DFT results

Calculations on TaBaO₃ (space group Cmmm) (on the lattice of SrTaO3) with r²SCAN yield a total EPC strength λ of 0.213 and an electron mean free path λ (300 K) of 18.67 nm.